First-principles data

formula; space group; system; theory; result
SmMn(SeO3)2Cl; P-1, triclinic; -; r2SCAN+U; "rms displacement u_rms of Sm along [100] at T = 298 K 0.075 Å; √⟨u_b²⟩ of Sm at 298 K 0.087 Å; √⟨u_c²⟩ of Sm at 298 K 0.085 Å; rms displacement u_rms of Mn along [100] at T = 298 K 0.105 Å; √⟨u_b²⟩ of Mn at 298 K 0.103 Å; √⟨u_c²⟩ of Mn at 298 K 0.098 Å"
Na2TiI6; P2_1/c, monoclinic; -; r2SCAN; "constant-volume temperature coefficient of the bandgap at 300 K -0.74 meV/K; fixed-lattice el-ph contribution to ΔEg(ZPR) -131 meV; explicit electron-phonon contribution to the Eg shift at 300 K (zero-point plus thermal) -295 meV"
thallous molybdate; C2, monoclinic; -; r2SCAN; "elastic constant C11 36.9 GPa; elastic constant C12 18.7 GPa; elastic constant C13 14.2 GPa; elastic constant C22 37.4 GPa; elastic constant C23 12.2 GPa; elastic constant C33 40.7 GPa"
TmNiBi; F-43m; at 300 K; r2SCAN; "50% thermal conductivity accumulation frequency at 100 nm grain size 76 cm^-1; 90% thermal conductivity accumulation frequency at 100 nm grain size 121 cm^-1"